BaKSb in P6₃/mmc by DFT (PBE) → crystal density 4.17 g/cm3, cohesion energy 2.63 eV atom⁻¹